Computed values

r2SCAN meta-GGA gives a film of Ti on InGaAs₂(110) a specific interface energy γi of -0.92 J/m^2.

r²SCAN + SOC gives Mn₃PS₈ (R3̄m) a manganese orbital moment m_orb for S ∥ c of 0.007 Bohr magnetons and a mL(Mn) with spins along the a direction of 0.004 Bohr magnetons.

r2SCAN meta-GGA predicts that BaZn(CN₂)₂ (Pbca) (at T = 300 K) has a lattice thermal conductivity of 1.9 W/m-K, an isotope-pure lattice thermal conductivity (LTC) of 1.9 W/m-K, a lattice thermal conductivity including grain-boundary scattering (100 nm grains) of 1.4 W/m-K, a lattice thermal diffusivity αL of 1.0 mm²/s and a Cv-weighted anharmonic phonon linewidth as % of frequency of 2.9.

r2SCAN meta-GGA gives AgCuF₄ (P2₁/c) a per-axis rms displacement of Ag atoms from equilibrium at 0 K of 0.041 Å, a per-axis rms displacement of Cu atoms from equilibrium at 0 K of 0.043 Å and a per-axis rms displacement of F atoms from equilibrium at 0 K of 0.068 Å.

r²SCAN+rVV10 predicts that Ni3FeSe8 (C2/m) has a Fe-site Vzz of -6.14 ×10²¹ V/m² and a quadrupole asymmetry parameter for iron of 0.82.

r²SCAN+rVV10 with HSE06 band edges gives interstitial Sr in SrCa2Te3 (Immm) (in the growth that favours it most) (remark: further charges may be stable) a formation energy ΔEf with the Fermi level at the center of the bandgap of 1.54 eV.

r2SCAN meta-GGA predicts that Li₃IrO₄ (C2/m) has an Ir-site Vzz of 7.04 ×10²¹ V/m², a quadrupole asymmetry parameter for iridium of 0.67, an Ir quadrupolar coupling constant CQ (absolute value) of 139 MHz and a highest NQR transition frequency for Ir of 74.4 MHz.

r2SCAN meta-GGA predicts that La₂CuSn (P2₁/m) has a Curie point Tc of 115 K and a Weiss constant θ of 219 K.

r²SCAN+rVV10 with HSE06 band edges gives BiTeCl on MoS2 (remark: this method failed a lab check: barrier for holes) a hole barrier from MoS₂ into BiTeCl of 0.920 eV.

r²SCAN + SOC predicts that holes in the valence band of Sb₈Te₉ (R3̄m) (remark: The undoped crystal's own electrons and holes change the coefficient by 10 μV/K or more up to 10¹⁹ per cm³ at 300 K, up to 10²⁰ at 600 K and up to 10²⁰ at 900 K, and the second set's often at heavier doping and lower temperature too. Those values, of which some even have their sign reversed, hang on the overlap, and on giving electrons and holes the same relaxation time. r2SCAN can close a real gap. HSE06 gives these bands no gap) has a (S²σ/τ)_max at T = 300 K of 4.6 ×10¹⁰ W/(m K² s).

r2SCAN meta-GGA gives Cu₂BeSiSe₄ (I4̄2m) (remark: signs depend on the cell's orientation) an electrooptic constant r41 of 0.31 pm/V and an electrooptic constant r63 of 0.17 pm/V.

r²SCAN+U with HSE06's shift gives amorphous Al58B25La17 oxynitride with 38% N (remark: a learned potential made the glass) a theoretical optical band gap (Tauc) of 4.327 eV and an optical constant n at 633 nm of 1.903.

r²SCAN+rVV10 predicts that Ba₃Sr₂Bi₃ (P6₃/mcm) has a mean atomic volume of 41 Å³/atom.

HSE06 + SOC predicts that Al₀.₃₁₂₅Ga₀.₆₈₇₅As₀.₂₅Sb₀.₇₅/Al₀.₇₅Ga₀.₂₅Sb, (001) orientation, at the in-plane lattice constant of InP₀.₆₂₅Sb₀.₃₇₅ has an electron barrier from Al₀.₃₁₂₅Ga₀.₆₈₇₅As₀.₂₅Sb₀.₇₅ into Al₀.₇₅Ga₀.₂₅Sb of 0.453 eV.

r2SCAN meta-GGA predicts that cubic double perovskite Sr₂AlNbO₆ (at T = 600 K) has a median phonon mean free path for heat conduction of 1.9 nm, a median phonon group velocity (heat-carrying modes) of 3.5 km s⁻¹ and a median lifetime of the phonons responsible for heat conduction of 0.52 ps.

r²SCAN+rVV10 gives CuC₄N₂H₄Cl₂ (C2/m) (at T = 300 K) a median phonon group velocity (heat-carrying modes, minimum-κ direction) of 1.6 km s⁻¹ and a τ_median of heat carriers along the axis of smallest κ of 5.6 ps.

r²SCAN+rVV10 with HSE06 band edges predicts that a LiGa(111)/BaMg₂Bi₂(0001) Schottky contact (remark: this method failed a lab check: a barrier's change between two metals on one substrate) has a Schottky barrier height for holes of 0.24 eV.

r²SCAN+rVV10 gives Ba₈BiP₄ (C2/m) an elastic stiffness C46 of 2.6 GPa.

HSE06 hybrid DFT gives Sb(Sn) in stannite Cu₂CdSnS₄ an E_ZPL (hole capture, initial charge 0) of 0.79 eV, a relaxation energy E_rel (hole capture, initial charge 0) of 0.36 eV, an avg. phonon energy (h⁺ capture at q = 0) of 32 meV, a lower bound to the Huang-Rhys S factor for hole capture at a centre in charge state 0 of 11.4, a classical hole capture barrier from the configuration coordinate diagram (initial charge 0) of 0.12 eV and a luminescence peak if a centre of charge 0 captures a hole radiatively of 0.42 eV.

r2SCAN meta-GGA gives Ir-193 Moessbauer spectrometry of RhIr₂Al₈ (Immm) a quadrupole splitting ΔEQ of Ir of -1.91 mm/s, an Ir-site Vzz of -11.0 ×10²¹ V/m² and a quadrupole asymmetry parameter for iridium of 0.89.

r²SCAN+rVV10 with HSE06 band edges gives MgSe(100) grown on PbBr₂(001) (remark: this method missed its lab check) an electron barrier from PbBr₂ into MgSe of 0.64 eV.

r2SCAN meta-GGA predicts that CsLuMnO₃ (Cmcm) has a magnetic ordering temperature in the mean-field approximation of 204 K, a Weiss constant θ of -221 K, a spin-wave bandwidth of 22 meV and a maximum spin wave speed c_max of 12 km s⁻¹.

r2SCAN meta-GGA predicts that Y₆AuSe₃S₂ (C2/m) has an Au-site Vzz of -1.95 ×10²¹ V/m², a quadrupole asymmetry parameter for gold of 0.14, an Au quadrupolar coupling constant CQ (absolute value) of 25.8 MHz and a highest NQR transition frequency for Au of 12.9 MHz.

r²SCAN + SOC gives FeCo₇Ir₂ (P1̄) an orbital magnetic moment of iron with spins along [−0.98 1 0.03] of 0.073 Bohr magnetons, an orbital magnetic moment of iridium with spins along [−0.98 1 0.03] of 0.089 Bohr magnetons, an orbital magnetic moment of iron with spins along [1 0.92 0.32] of 0.077 Bohr magnetons and an orbital magnetic moment of iridium with spins along [1 0.92 0.32] of 0.089 Bohr magnetons.

r²SCAN+U+rVV10 predicts that HgMoCl₅ (P1̄) has a Hg-site Vzz of -56.5 ×10²¹ V/m², a quadrupole asymmetry parameter for mercury of 0.12, a Hg quadrupolar coupling constant CQ (absolute value) of 529 MHz and a highest NQR transition frequency for Hg of 265 MHz.

r2SCAN meta-GGA predicts that TaV₆Mo₂ (C2/m) has an elastic stiffness C15 of 31.0 GPa and an elastic stiffness C25 of 9.8 GPa.

r2SCAN meta-GGA predicts that Y2(CN2)3 (R-3c) (at 300 K) has a Γ_4ph as a percentage of Γ_total for heat-carrying phonons of 8 and a coherence contribution to lattice thermal conductivity in percent of 6.

r2SCAN meta-GGA predicts that the 197Au Mössbauer spectrum of Pd9AuSb2 (P4/mmm) has a quadrupole splitting ΔEQ of Au of 0.19 mm/s, an Au-site Vzz of 1.82 ×10²¹ V/m² and a quadrupole asymmetry parameter for gold of 0.00.

r²SCAN + SOC predicts that TiCoIrPt (Pmmm) has a cobalt orbital moment m_orb for S ∥ c of 0.036 Bohr magnetons.

HSE06 + SOC predicts that mobile electrons in SbAsTe₃ (C2/m) has a maximum power factor per unit relaxation time (PF/τ) for Seebeck magnitudes ≥ 100 μV/K at 300 K of 12 ×10¹⁰ W/(m K² s).

r²SCAN + SOC gives pseudocubic Si₃P₄ (P4̄3m) (remark: The undoped crystal's own electrons and holes change the coefficient by 10 μV/K or more up to 10¹⁸ per cm³ at 600 K and up to 10¹⁹ at 900 K, and the second set's often at heavier doping and lower temperature too. Those values hang on the gap, and on giving electrons and holes the same relaxation time. r2SCAN usually makes a gap too narrow. HSE06 gives these bands a gap of 1.02 eV) a S (undoped, 300 K) of 31 μV/K.

HSE06 hybrid DFT predicts that W vacancy in WSeS (P-6m2) (site 1d at 1/3 2/3 0.5) (remark: further charges may be stable) has a charge-state transition level (0/+) referenced to the VBM of 0.20 eV.